DFT results

* GaF3(01-12) (5-fold-coordinated site), ligand transfer F* + Al(CH3)3 → CH3* + AlF(CH3)2, which hands CH3 to a top Ga atom (originally bonded to 5 F), in-plane supercell area: 2.01 nm2: r²SCAN+rVV10 (remark: this method missed its lab check on barriers; no saddle was found; the barrier from the intact adsorbed state is unknown) E_a from the initial state of the path 0.00 eV, effective barrier including desorption, defined as the largest rise from any state to a later state 2.01 eV
* ion-pair production in the gas phase (e + SiCl(NH2)2 → SiCl(NH2)⁺ + NH2⁻ + e): B2GP-PLYP-D3(BJ)//ωB97X-D3(BJ) (remark: not checked against measurements) 0 K thermochemical limit for the reaction 10.75 eV
* interstitial F in amorphous In-Zn oxide (In:Zn = 1:5), at a site where it rests at charge -1 as a fluoride ion, with F bonded to Zn at 1.99 Å, Zn at 2.15 Å, Zn at 2.15 Å, Fermi level at the conduction band minimum, against ½F2: DD-PBE0 (remark: a learned potential made the glass; not checked against measurements; one site in one model) defect formation energy E^f[X^q] for q = -1 -3.07 eV
* reaction Ta((CH3)3CN)(N(CH3)2)3* → Ta((CH3)3CN)(CH3NCH2)(N(CH3)2)2* + H* on Al-terminated Al3Ta(110): harmonic transition-state theory on RPBE//rev-vdW-DF2 (remark: the barrier may be too low, as DFT didn't follow the whole path) 300 °C reverse rate constant per site at unit coverages, log10(k/s⁻¹) 2.5, log10 of the reactive sticking probability at 300 °C -24.5
* face-centered cubic Cu(110) coated with a thin melt-quenched SiC film, 44×10¹⁸ atoms/m² layer, arithmetic mean of 2 samples, lateral supercell area 108 Å²: r2SCAN meta-GGA (remark: a learned potential made the layer) mean Cu-C bond length between added atoms and substrate 2.23 Å, mean Cu-Si bond length between added atoms and substrate 2.49 Å
* CH3C(CH2)CH3(a) → CH3C(CH2)CH2(a) + H(a) on the Mo(110) facet: rev-vdW-DF2 r(C···H) of the scissile bond in the transition structure 1.56 Å, imaginary frequency of the transition state (magnitude, rigid slab) 695 cm⁻¹, net charge on the adsorbate at the saddle point (Bader partitioning) -0.83 e, ZPVE correction to the forward barrier height -0.13 eV
* SiGe (F-43m) with P on 6.25% of the Ge sites (1.5×10²¹ cm⁻³), ordered alloy, periodic array of neutral dopants, at the undoped r2SCAN lattice, no spin-orbit coupling: r2SCAN meta-GGA (remark: not checked against measurements) doping-induced valence band edge shift (aligned at the host cores) -0.116 eV, Bloch spectral weight of the VB edge 97 %, P contribution to the valence band maximum 2.3 %, ΔE_CBM (doped minus undoped, host cores aligned) -0.110 eV, CBM spectral weight 97 %, P contribution to the conduction band minimum 5.7 %
* electron-impact polar dissociation of RhO gas to O⁻ + Rh⁺: CCSD(T)//ωB97X-D3(BJ) (remark: not checked against measurements; some of this molecule's thresholds have a large triples correction; an atom's spin-orbit lowering may be too small) 0 K thermochemical limit for the reaction 10.16 eV
* clean Si(001)-(2×1) surface, band of the antisymmetric deformation of SiH3 bonded to Sn (2 modes per cell) at the reacting site after the step SiH4(g) → SiH3* + H* (at the two atoms of one dimer (bare Si and bare Sn)), slab model with a cell area of 2.4 nm²: r²SCAN+rVV10 (remark: the product may have lower forms) mean harmonic wavenumber weighted by IR intensity 937 cm⁻¹, harmonic freq. (deuterated, H → D) 671 cm⁻¹
* single Mo adatom on Ta(110) with Ru in a quarter of its top layer: transition-state theory on RPBE with r²SCAN+rVV10's prefactor (remark: not checked against measurements; the added element's arrangement is assumed; the prefactor is assumed, and may be tenfold off) atomic exchange rate per path, adatom with surface atom, at 25 °C 3e-06 s⁻¹, atomic exchange rate per path, adatom with surface atom, at 100 °C 0.014 s⁻¹, atomic exchange rate per path, adatom with surface atom, at 250 °C 220 s⁻¹, atomic exchange rate per path, adatom with surface atom, at 400 °C 47000 s⁻¹
* an isolated pair of neutral Ru and W atoms, lowest electronic state found, relative to the separate atoms: scalar-relativistic LDA (remark: not checked against measurements) pair interaction energy at an interatomic distance of 0.35 Å 10784.9 eV, pair interaction energy at an interatomic distance of 0.4 Å 7374.1 eV, pair interaction energy at an interatomic distance of 0.45 Å 5125.8 eV, pair interaction energy at an interatomic distance of 0.5 Å 3603.7 eV, pair interaction energy at an interatomic distance of 0.6 Å 1916.5 eV, pair interaction energy at an interatomic distance of 0.7 Å 1088.6 eV
* interstitial carbon near the interfaces of SiO2 on the polar basal faces of 4H-SiC, 6.1 Å into the 4H-SiC from interface 2, the C face, (000-1), of 4H-SiC against SiO2, bonded to 1 C + 2 Si at charge +2, bonded to 4 Si at charge -2: HSE06 hybrid DFT (remark: one site in one model; a lower state of another sort isn't counted; this method missed its lab check) vertical transition level for charge +2 to +1 above the VBM of 4H-SiC 1.32 eV, ionic relaxation energy in charge state +1 after a vertical transition from charge state +2 0.51 eV, vertical transition level for charge +1 to +2 above the VBM of 4H-SiC 0.31 eV, ionic relaxation energy in charge state +2 after a vertical transition from charge state +1 0.50 eV, total mass-weighted displacement, +2/+1 1.0 amu^½ Å
* gas-phase reaction AlMe3(PH3) → AlMe3 + PH3: a collision-limit estimate on CCSD(T)//PBE0-D3(BJ) (remark: not checked against measurements) log10 of the upper-bound first-order rate constant (s⁻¹) in the high-pressure limit at 200 °C 12.9
* zinc- and silicon-codoped wurtzite AlN, with 16.7% and 16.7% of cation sites occupied, respectively, (0001) thin film under +2% biaxial strain, one quasirandom Al32Zn8Si8N48 supercell: r²SCAN+rVV10 cell volume normalized per cation site 21.37 Å^3, axial ratio 1.564, mean u parameter 0.3844, (σ_xx + σ_yy)/2 with z along the plane normal, tensile positive 8.5 GPa
* an isolated pair of neutral B and Cs atoms, lowest electronic state found, relative to the separate atoms: scalar-relativistic CCSD(T) (remark: not checked against measurements) pair interaction energy at an interatomic distance of 0.2 Å 5264.3 eV, pair interaction energy at an interatomic distance of 0.25 Å 3278.0 eV, pair interaction energy at an interatomic distance of 0.3 Å 2165.0 eV, pair interaction energy at an interatomic distance of 0.35 Å 1511.6 eV, pair interaction energy at an interatomic distance of 0.4 Å 1101.1 eV, pair interaction energy at an interatomic distance of 0.5 Å 621.7 eV
* H interstitial in amorphous In-Ga-O (In:Ga = 1:2), 5-site average, 1 Ga around the site: HSE06 hybrid DFT (remark: a learned potential made the glass; probably too shallow; leaves out levels buried in the valence band) E_KS − E_CBM for the occupied H level, q = -1 -2.56 eV